r2SCAN on HSE06 geometries gives fluorine incorporated on the oxygen sublattice complexed with nitrogen incorporated on the oxygen sublattice (F_O–N_O) in baddeleyite (zirconia) (charge +1, spin 1/2, on the O site with 3 Zr at a mean 2.09 Å and the O site with 3 Zr at a mean 2.09 Å, about C1 symmetry, nucleus: Zr with 5 O at 2.04 to 2.23 Å, 1 F at 2.20 Å and 1 N at 2.20 Å, 2.2 Å from the atom with the most spin) (remark: this charge is never the stable one; the isotropic part lacks core polarization; in a test radical the isotropic part was over 25% off the all-electron value) an axial ⁹¹Zr hyperfine coupling b (A∥ = a + 2b) of 0.56 MHz.
PBEsol at r2SCAN's lattice gives gallium incorporated on the tin sublattice complexed with nitrogen incorporated on the oxygen sublattice (Ga_Sn–N_O) in rutile tin dioxide (q = +4, point group C1) a mean distance from N to 2 O neighbours (for the defect's N) of 1.270 Å.
LAK on r2SCAN geometries predicts that SiGe:Zn (F-43m, [Zn] = 1.5×10²¹ cm⁻³, 6.25% of the Si sublattice) (ordered alloy supercell, periodic charge-neutral doping, pristine r2SCAN lattice constants, SOC not included) (remark: the same calculation in HSE06 missed its lab check; the band is ill-defined at some k-points; the mass is rough, as the band is strongly mixed) has an optical effective mass of the holes of 0.420 m_e and a unscreened plasma energy of 3.10 eV.
r²SCAN predicts that a Ga atom (bonded to 5 O at 1.85 to 2.06 Å) in amorphous Ga2O3 (defect-free, quenched sample 6) (remark: such values missed their lab check; a learned potential made the glass) has a quadrupole coupling C_Q of ⁷¹Ga of -11.1 MHz and a field-gradient asymmetry η of 0.32.
RPBE gives F diffusion in W (bulk) (remark: the same calculation in r2SCAN missed its lab check) a migration barrier of the interstitial F of 0.33 eV.
r²SCAN gives an O atom (bonded to 2 In and 2 Zn at 1.85 to 2.36 Å) in amorphous In-Zn-O with In:Zn = 1:1 (undefected host, quenched structure no. 7) (remark: such values missed their lab check; a learned potential made the glass) a quadrupole coupling C_Q of ¹⁷O of 2.65 MHz and a field-gradient asymmetry η of 0.65.
RPBE on r2SCAN geometries gives rhodium incorporated on the tantalum sublattice (Rh_Ta) in TiTaN2 (titanium tantalum nitride) (I4_1/amd, No. 141) (ordered alloy) (remark: not checked against measurements) a solution energy (against bulk Rh and bulk Ta) of 2.82 eV.
r2SCAN+rVV10 gives Li single atom + 2 V_S (adjacent, both top layer) in free-standing 1H-WS2 monolayer (relaxed adsorption geometry, approach from above) a shortest Li-S distance of 2.63 Å.
DD-PBE0 on HSE06 geometries gives Ga on Al's site next to Li on Al's site in wurtzite AlN (P63mc) (charge -1, spin 1/2, about Cs symmetry, nucleus: Al with 4 N at 1.87 to 1.91 Å, 1.88 Å from the atom with the most spin, mean of 2 alike) (remark: the isotropic part lacks core polarization) an isotropic ²⁷Al hyperfine coupling a of -27.1 MHz and an axial ²⁷Al hyperfine coupling b (A∥ = a + 2b) of 1.07 MHz.
HSE06 gives antimony incorporated on the silicon sublattice (Sb_Si) in sinoite (disilicon dinitride oxide) (total spin moment of 1 μB in the -2 charge state and 0 μB in the -3 charge state, with a metastable structure in the -2 charge state) (remark: one charge is never the lowest (negative U); the same atoms are lower as another defect; such barriers missed their lab check, and real ones can be far lower) a classical capture barrier from the configuration-coordinate curves (electron capture at charge -2) of 0.00 eV and a Marcus capture barrier (electron capture at charge -2) of 0.00 eV.
r²SCAN gives boron incorporated on the gallium sublattice complexed with tellurium incorporated on the arsenic sublattice (B_Ga–Te_As) in gallium arsenide (charge +1, atom: Te with 1 B at 2.39 Å and 3 Ga at 2.72 Å, part of the defect) a Bader charge of Te (ground state) of -0.37 e.
harmonic transition-state theory on optB88-vdW//rev-vdW-DF2 predicts that the reaction IrCl(CO)3* → Ir(CO)3* + Cl* on Si-terminated IrSi(011) (axes b < a < c) precovered with 3.8 N(CH3)2 per nm² (surface cell area 1.57 nm²) (remark: the same calculation in rev-vdW-DF2 missed its lab check on clean surfaces' barriers; any barrier to entering the layer is left out; may be too fast, as any rise to the separated fragments isn't counted) has a log10 of the reaction probability per collision from the gas (300 °C, if the layer doesn't block it) of 0.0.
r²SCAN gives an O atom (neighbours In at 2.04 Å (which has 4 O), In at 2.11 Å (5 O), In at 2.30 Å (5 O), In at 2.35 Å (6 O); 2.62 Å from the defect) at an O vacancy holding one H (charge +1; as H on metal; the missing O was bonded to 3 In and 1 Zn; nearest metals In at 1.9 Å, In at 2.3 Å, In at 2.3 Å, Zn at 2.7 Å and In at 3.3 Å) in amorphous In-Zn-O with In:Zn = 2:1 (remark: such values missed their lab check; a learned potential made the glass) a quadrupole coupling C_Q of ¹⁷O of -1.80 MHz and a field-gradient asymmetry η of 0.71.
HSE06 predicts that lanthanum incorporated on the aluminum sublattice complexed with yttrium incorporated on the aluminum sublattice (La_Al–Y_Al) in alpha-alumina (charge +1, spin 1/2, about C1 symmetry, nucleus: Y with 10 O at 2.02 to 3.06 Å, part of the defect, 2.51 Å from the atom with the most spin) (remark: the isotropic part lacks core polarization) has a principal ⁸⁹Y hyperfine value (smallest in size) of 7.00 MHz, a principal ⁸⁹Y hyperfine value (middle in size) of 7.82 MHz and a principal ⁸⁹Y hyperfine value (largest in size) of 8.04 MHz.
HSE06 gives ruthenium incorporated on the titanium sublattice (Ru_Ti) in rutile (titanium dioxide) (charge 0, spin 1, about D2h symmetry, nucleus: O with 3 Ti at 1.94 to 1.98 Å, 4.58 Å from the atom with the most spin, mean of 8 alike) an isotropic ¹⁷O hyperfine coupling a of -0.11 MHz, an axial ¹⁷O hyperfine coupling b (A∥ = a + 2b) of -0.23 MHz, a quadrupole coupling eQVzz/h of ¹⁷O of 1.71 MHz, a field-gradient asymmetry η of 0.85, a net spin on the atom (in its Voronoi cell) of 0.002 electrons and a net p spin on the atom (in its PAW sphere) of 0.001 electrons.
optB88-vdW//rev-vdW-DF2 gives the reaction SiH2SiH2SiH2* → SiH2SiH2* + SiH2* on Si-terminated Mo5Si3(110) (remark: not checked against measurements) a reaction energy (each species adsorbed separately) of 0.24 eV.
HSE06 on r2SCAN geometries gives an O atom (bonded to 3 In and 1 Zn; 2.68 Å from the defect) at interstitial H (charge -1; as H on metal; nearest metals In at 1.9 Å, In at 2.1 Å, Zn at 2.7 Å, Zn at 2.9 Å and In at 3.1 Å) in a-InGaZnO (In:Ga:Zn = 5:1:6) (remark: such values missed their lab check; a learned potential made the glass; usually not the lowest form at this charge) a quadrupole coupling C_Q of ¹⁷O of -1.31 MHz.
r2SCAN+rVV10//rev-vdW-DF2 predicts that adsorbed AlH(CH3) on the mixed Al/Ni-terminated (110) surface of NiAl with an ethylcyclopentadienyl (EtCp) precoverage of 3.0 per nm² (surface cell area 1.64 nm²) (remark: the same calculation in rev-vdW-DF2 missed its lab check on clean surfaces; an adsorbed state may be short-lived) has a formation energy (against Al(s) and CH4(g)) of -0.36 eV.
RPBE//r2SCAN+rVV10 gives GaN(0001) with 1.0 × 10¹⁴ HCl/cm² adsorbed on an initial termination of 75% Ga–NH2 and 25% Ga–NH3 (1.05 nm² surface cell) (remark: a rebuilt layer, which a real surface needn't reach; the polar slab has an unscreened field) a shift of the vacuum level from the unmodified surface (against the potential deep in the slab) of 0.66 eV.
RPBE//rev-vdW-DF2 predicts that the reaction SiCl4* → SiCl3* + Cl* on Si-terminated tetragonal MoSi2(112) precovered with 4.0 N(CH3)2 per nm² (1.24 nm² cell) (remark: the barrier may be too low, as DFT didn't follow the whole path; the reactant is unbound in this method, so this means little) has an activation barrier from the adsorbed reactant of 1.15 eV.
HSE06 predicts that interstitial H atom in the vicinity of the a-Al2O3/a-SiO2 interface (depth of 0.7 Å in amorphous SiO2 from interface 1, 1 O neighbor(s) in charge state +1, 2 Al neighbor(s) in charge state -1) (remark: one site in one model; a metastable level; its depth differs with its charge; this method missed its lab check) has a transition level above valence band of amorphous Al2O3 (0/-1) of 2.04 eV, a transition level below conduction band of amorphous Al2O3 (0/-1) of 3.40 eV, a transition level above valence band of amorphous SiO2 (0/-1) of 2.56 eV and a transition level below conduction band of amorphous SiO2 (0/-1) of 4.91 eV.
DD-RSH-CAM predicts that arsenic incorporated on the zinc sublattice (As_Zn) in ordered Mg0.25Zn0.75Se (P-43m, No. 215) (ordered alloy) has a distance from the As atom to its nearest neighbour, Se (charge 0) of 2.52 Å, a displacement of the As atom from the lattice site (charge 0) of 0.66 Å, a distance from the As atom to its nearest neighbour, Se (charge -1) of 2.55 Å, a displacement of the As atom from the lattice site (charge -1) of 0.84 Å, a distance from the As atom to its nearest neighbour, Zn (charge -2) of 2.46 Å and a displacement of the As atom from the lattice site (charge -2) of 1.29 Å.
RPBE//rev-vdW-DF2 predicts that the reaction Rh(CH2CHCH2)(CO)2* → Rh(CO)2* + CH2CHCH2* on Si-terminated MnP-type RhSi(011) (axes b < a < c) precovered with 7.6 CH3 per nm² (surface cell area 1.58 nm²) (remark: the saddle has no imaginary mode on a rigid slab; the layer rearranges into a higher form than its reference, and a lower one may exist; the search may have missed a lower arrangement of the layer) has an energy of the transition state relative to the gas-phase reactant of 2.63 eV and an energy of the transition state less that on the clean surface, both relative to the gas of 3.81 eV.
LDA predicts that V,N-codoped polar orthorhombic ZrO2 (Pca2₁) with V on 3.12% of cation sites and N on 1.56% of anion sites (mechanically free, single Zr31VO63N SQS, monodomain, long axis as 1, polarization as 3, sign of P taken from the fluorite reference) (remark: not checked against measurements) has a piezoelectric constant e31 of -2.46 C/m², a piezoelectric constant e32 of -2.56 C/m², a piezoelectric constant e15 of -0.52 C/m² and a piezoelectric constant e24 of 0.60 C/m².